DFT results

1. LiScSeS (P-6m2), 1 + 1 superlattice: PET-MAD-S 1.6 (machine-learned potential) bulk modulus B 57 GPa
2. B3 aluminum phosphide: DFT-r2SCAN bulk modulus B 91 GPa [experimental value: bulk modulus = 95 GPa]
3. monoclinic Ta2HfNbV2C4 (No. 6), (1,1) superlattice: MACE-MPA-0 (machine-learned potential) bulk modulus B 251 GPa
4. trigonal HfTiTa2Nb2C6 (No. 156), (1,1) superlattice: PET-OMat-S (machine-learned potential) bulk modulus B 275 GPa
5. tetragonal YAuZn (No. 107): PET-OMAD-S (machine-learned potential) bulk modulus B 86 GPa
6. monoclinic ordered Sn0.25Si0.375Ge0.375 (No. 4), (2,2) superlattice: SevenNet-l3i5 (machine-learned potential) bulk modulus B 61 GPa
7. orthorhombic MgZnHgTe3 (No. 44): PET-OMAD-S (machine-learned potential) bulk modulus B 41 GPa
8. trigonal TaNb5C3N3 (No. 157), (1,1) superlattice: SevenNet-0 (machine-learned potential) bulk modulus B 287 GPa
9. tetragonal Mn2Co2SbAs (No. 115), (1,1) superlattice: PET-OMat-S (machine-learned potential) bulk modulus B 132 GPa
10. monoclinic PdPtAs4 (No. 5), (2,2) superlattice: DFT-PBEsol bulk modulus B 97 GPa
11. orthorhombic ordered Ta0.5Nb0.5N (No. 25), (2,2) superlattice: MACE-MPA-0 (machine-learned potential) bulk modulus B 335 GPa
12. TiPtSe2Te2 (P3m1), 1 + 1 superlattice: PET-MAD-S 1.6 (machine-learned potential) bulk modulus B 32 GPa
13. tetragonal Na2Ag2TeSe (No. 99), (1,1) superlattice: DFT-PBEsol bulk modulus B 36 GPa
14. monoclinic YTaSiGe (No. 7), (2,2) superlattice: MACE-MPA-0 (machine-learned potential) bulk modulus B 135 GPa
15. orthorhombic TaNbW2C2N2 (No. 25), (1,1) superlattice: PET-OMAD-S (machine-learned potential) bulk modulus B 337 GPa
16. orthorhombic CdHgZn2Se2Te2 (No. 25), (1,1) superlattice: PET-OMat-S+D3(BJ) (machine-learned potential) bulk modulus B 48 GPa
17. orthorhombic MnCo3 (No. 25): MEAM (force field) bulk modulus B 188 GPa
18. AgAuYTlO4 (P-6m2), 2 + 2 superlattice: SevenNet-0 (machine-learned potential) bulk modulus B 95 GPa
19. tetragonal MgCdSi2As2P2 (No. 81), (2,2) superlattice: MACE-MPA-0 (machine-learned potential) bulk modulus B 73 GPa
20. trigonal GaInNAs (No. 156): PET-OMat-S (machine-learned potential) bulk modulus B 67 GPa
21. triclinic CoCuAs2P2 (No. 1), (4,4) superlattice: MACE-MPA-0 (machine-learned potential) (remark: doubtful: it relaxed to a cell whose proportions differ from the given one's by over 8%) bulk modulus B 91 GPa
22. germanium: Tersoff (force field) bulk modulus B 76 GPa [experimental value: bulk modulus = 75.2 GPa (diamond, 300 K)]
23. tetragonal Rb2NaAuO (No. 123): SevenNet-l3i5 (machine-learned potential) bulk modulus B 17 GPa
24. monoclinic YScAlN3 (No. 10), (1,1) superlattice: PET-OMAD-S (machine-learned potential) bulk modulus B 190 GPa